Calculated properties

r²SCAN+rVV10 gives a-Si$_{0.62}$Al$_{0.38}$O$_x$N$_y$ (N/(N+O) = 0.62) (remark: a learned potential made the glass; this method failed its lab check; its conductivities tend to be low) a thermal conductivity at 600 K from Allen-Feldman theory of 1.65 W m⁻¹ K⁻¹.
r²SCAN+rVV10 predicts that a-ZrO$_2$-Ta$_2$O$_5$-Al$_2$O$_3$-HfO$_2$ (20.4 mol% HfO$_2$, 18.4 mol% Ta$_2$O$_5$ and 17.7 mol% Al$_2$O$_3$, balance ZrO$_2$) (remark: a learned potential made the glass; this method failed its lab check; its conductivities tend to be low) has a thermal conductivity at 100 K from Allen-Feldman theory of 0.404 W m⁻¹ K⁻¹, a thermal conductivity at 150 K from Allen-Feldman theory of 0.576 W m⁻¹ K⁻¹, a thermal conductivity at 200 K from Allen-Feldman theory of 0.707 W m⁻¹ K⁻¹, a thermal conductivity at 250 K from Allen-Feldman theory of 0.804 W m⁻¹ K⁻¹, a thermal conductivity at 400 K from Allen-Feldman theory of 0.966 W m⁻¹ K⁻¹ and a thermal conductivity at 500 K from Allen-Feldman theory of 1.02 W m⁻¹ K⁻¹.
r²SCAN+rVV10 predicts that a-C$_{53}$H$_{19}$O$_9$Si$_{19}$ (density 2.348 g/cm³) (remark: a learned potential made the glass; this method failed its lab check; its conductivities tend to be low) has a thermal conductivity at 100 K from Allen-Feldman theory of 0.394 W m⁻¹ K⁻¹, a thermal conductivity at 150 K from Allen-Feldman theory of 0.609 W m⁻¹ K⁻¹, a thermal conductivity at 200 K from Allen-Feldman theory of 0.776 W m⁻¹ K⁻¹, a thermal conductivity at 250 K from Allen-Feldman theory of 0.904 W m⁻¹ K⁻¹, a thermal conductivity at 400 K from Allen-Feldman theory of 1.13 W m⁻¹ K⁻¹ and a thermal conductivity at 500 K from Allen-Feldman theory of 1.22 W m⁻¹ K⁻¹.
r²SCAN+rVV10 predicts that a-Ca$_{0.4}$Si$_{0.38}$Al$_{0.22}$O$_x$N$_y$ (N/(N+O) = 0.33) (remark: a learned potential made the glass; this method failed its lab check; its conductivities tend to be low) has a thermal conductivity at 100 K from Allen-Feldman theory of 0.465 W m⁻¹ K⁻¹, a thermal conductivity at 150 K from Allen-Feldman theory of 0.656 W m⁻¹ K⁻¹, a thermal conductivity at 200 K from Allen-Feldman theory of 0.784 W m⁻¹ K⁻¹, a thermal conductivity at 250 K from Allen-Feldman theory of 0.871 W m⁻¹ K⁻¹, a thermal conductivity at 400 K from Allen-Feldman theory of 1.01 W m⁻¹ K⁻¹ and a thermal conductivity at 500 K from Allen-Feldman theory of 1.06 W m⁻¹ K⁻¹.
r²SCAN+rVV10 predicts that a-Hf$_{0.79}$La$_{0.21}$O$_{1.895}$ (remark: a learned potential made the glass; this method failed its lab check; its conductivities tend to be low) has a thermal conductivity at 600 K from Allen-Feldman theory of 0.925 W m⁻¹ K⁻¹.
r²SCAN+rVV10 predicts that a-Ge$_{0.25}$S$_{0.75}$ (remark: a learned potential made the glass; this method failed its lab check; its conductivities tend to be low) has a thermal conductivity at 100 K from Allen-Feldman theory of 0.142 W m⁻¹ K⁻¹, a thermal conductivity at 150 K from Allen-Feldman theory of 0.159 W m⁻¹ K⁻¹, a thermal conductivity at 200 K from Allen-Feldman theory of 0.169 W m⁻¹ K⁻¹, a thermal conductivity at 250 K from Allen-Feldman theory of 0.175 W m⁻¹ K⁻¹, a thermal conductivity at 400 K from Allen-Feldman theory of 0.182 W m⁻¹ K⁻¹ and a thermal conductivity at 500 K from Allen-Feldman theory of 0.184 W m⁻¹ K⁻¹.
r²SCAN+rVV10 predicts that amorphous Ta36Zr28Y20Sc16 oxide (remark: a learned potential made the glass; this method failed its lab check; its conductivities tend to be low) has a thermal conductivity at 100 K from Allen-Feldman theory of 0.434 W m⁻¹ K⁻¹, a thermal conductivity at 150 K from Allen-Feldman theory of 0.605 W m⁻¹ K⁻¹, a thermal conductivity at 200 K from Allen-Feldman theory of 0.729 W m⁻¹ K⁻¹, a thermal conductivity at 250 K from Allen-Feldman theory of 0.817 W m⁻¹ K⁻¹, a thermal conductivity at 400 K from Allen-Feldman theory of 0.957 W m⁻¹ K⁻¹ and a thermal conductivity at 500 K from Allen-Feldman theory of 1.00 W m⁻¹ K⁻¹.
r²SCAN+rVV10 gives a-Zr$_{0.83}$Hf$_{0.1}$Al$_{0.07}$O$_{1.965}$ (remark: a learned potential made the glass; this method failed its lab check; its conductivities tend to be low) a thermal conductivity at 100 K from Allen-Feldman theory of 0.479 W m⁻¹ K⁻¹, a thermal conductivity at 150 K from Allen-Feldman theory of 0.689 W m⁻¹ K⁻¹, a thermal conductivity at 200 K from Allen-Feldman theory of 0.840 W m⁻¹ K⁻¹, a thermal conductivity at 250 K from Allen-Feldman theory of 0.946 W m⁻¹ K⁻¹, a thermal conductivity at 400 K from Allen-Feldman theory of 1.11 W m⁻¹ K⁻¹ and a thermal conductivity at 500 K from Allen-Feldman theory of 1.16 W m⁻¹ K⁻¹.
r²SCAN+rVV10 predicts that a-Si$_{0.46}$C$_{0.54}$ (density 2.572 g/cm³) (remark: a learned potential made the glass; the glass is under strong stress; this method failed its lab check; its conductivities tend to be low) has a thermal conductivity at 600 K from Allen-Feldman theory of 1.53 W m⁻¹ K⁻¹.
r²SCAN+rVV10 gives a-SnO$_2$-In$_2$O$_3$-SiO$_2$-ZnO (15.6 mol% SiO$_2$, 11.1 mol% In$_2$O$_3$ and 10 mol% ZnO, balance SnO$_2$) (remark: a learned potential made the glass; this method failed its lab check; its conductivities tend to be low) a thermal conductivity at 600 K from Allen-Feldman theory of 0.821 W m⁻¹ K⁻¹.
r²SCAN+rVV10 gives amorphous Al80Ca20 oxynitride with 5% N (remark: a learned potential made the glass; this method failed its lab check; its conductivities tend to be low) a thermal conductivity at 600 K from Allen-Feldman theory of 1.52 W m⁻¹ K⁻¹.
r²SCAN+rVV10 gives a-ZrO$_2$-La$_2$O$_3$-BaO (23.5 mol% La$_2$O$_3$ and 9.9 mol% BaO, balance ZrO$_2$) (remark: a learned potential made the glass; this method failed its lab check; its conductivities tend to be low) a thermal conductivity at 600 K from Allen-Feldman theory of 0.880 W m⁻¹ K⁻¹.
r²SCAN+rVV10 predicts that a-As$_{0.2}$Te$_{0.2}$Se$_{0.6}$ (remark: a learned potential made the glass; this method failed its lab check; its conductivities tend to be low) has a thermal conductivity at 600 K from Allen-Feldman theory of 0.144 W m⁻¹ K⁻¹.
r²SCAN+rVV10 predicts that amorphous MgO/Ga$_2$O$_3$-doped SnO$_2$ (14.1 mol% MgO and 8.7 mol% Ga$_2$O$_3$) (remark: a learned potential made the glass; this method failed its lab check; its conductivities tend to be low) has a thermal conductivity at 600 K from Allen-Feldman theory of 0.964 W m⁻¹ K⁻¹.
r²SCAN+rVV10 predicts that a-La$_2$O$_3$-HfO$_2$-ZrO$_2$ (44.1 mol% HfO$_2$ and 8.8 mol% ZrO$_2$, balance La$_2$O$_3$) (remark: a learned potential made the glass; this method failed its lab check; its conductivities tend to be low) has a thermal conductivity at 100 K from Allen-Feldman theory of 0.427 W m⁻¹ K⁻¹, a thermal conductivity at 150 K from Allen-Feldman theory of 0.564 W m⁻¹ K⁻¹, a thermal conductivity at 200 K from Allen-Feldman theory of 0.658 W m⁻¹ K⁻¹, a thermal conductivity at 250 K from Allen-Feldman theory of 0.720 W m⁻¹ K⁻¹, a thermal conductivity at 400 K from Allen-Feldman theory of 0.811 W m⁻¹ K⁻¹ and a thermal conductivity at 500 K from Allen-Feldman theory of 0.837 W m⁻¹ K⁻¹.
r²SCAN+rVV10 predicts that a-SnO$_2$-In$_2$O$_3$-SiO$_2$ (24.2 mol% In$_2$O$_3$ and 6.2 mol% SiO$_2$, balance SnO$_2$) (remark: a learned potential made the glass; this method failed its lab check; its conductivities tend to be low) has a thermal conductivity at 600 K from Allen-Feldman theory of 0.867 W m⁻¹ K⁻¹.